Calculated properties

When Sb4 Se7 Si1 (P-3m1) is calculated with hybrid DFT (HSE06), the calculated energy band gap is 0.38 eV.

When Hg2Zn2SeTe3 (P-4m2) is calculated with AK13, the orientationally averaged effective hole mass (harmonic average) is 0.190 m0 and the median ħω of optical transitions is 3.853 eV.

We ran OFR2 on C40 TaGe2 and found that its average DOS within approximately ±0.2 eV of the Fermi level is 0.354 states/eV per atom.

We ran DFT (r2SCAN) on Ge1 O5 Sc2 (C2/c) (+2% uniaxial deformation along [010], cell otherwise fixed) (remark: without LO-TO splitting) and found that its highest optical phonon frequency at Γ is 825 1/cm.

When Au5 Mn1 (Pmmn) (-1.2% (100) biaxial strain) is calculated with DFT (r2SCAN), the calculated energy band gap is 0.00 eV.

When LiRuO3 (P21/c) is calculated with DFT (PBEsol) (remark: doubtful), the total magnetic moment per atom is 0.00 μB/atom.

We ran DFT (PBEsol) on Ag4 Au3 Sr2 (Fmmm) and found that its ΔEf is -0.33 eV per atom.

We ran hybrid DFT (HSE06) on Cu2 La3 Sn4 (C2/m) (at the lattice parameters of La3Au2Sn4) and found that its calculated energy band gap is 0.00 eV.

When Co3 Hg1 Zn2 Zr3 (Amm2) (ordering with Pm symmetry, 50% of pairs unlike) is calculated with hybrid DFT (HSE06), the total magnetic moment per atom is 0.37 μB/atom.

We ran HSE06@PBE on Hf3ZrO8 (I-42m) (+1% biaxial strain in the (001) plane) and found that its calculated energy band gap is 6.25 eV.

We ran PET-MAD-S 1.6 (machine-learned potential) on Cd1 Hg3 Se7 Zn3 (R3m) and found that its frequency of the lowest Γ-point optical mode (negative values denote imaginary frequencies) is 16.96 1/cm.

We ran DFT (r2SCAN) on WAl8 (I4/mmm) (+2% biaxial strain in the (001) plane, other dimensions held) and found that its average DOS within approximately ±0.2 eV of the Fermi level is 0.462 states/eV per atom, its E_strain is 9.444 meV atom⁻¹ and its average in-plane stress (σxx + σyy)/2 (tensile > 0) is 4.614 GPa.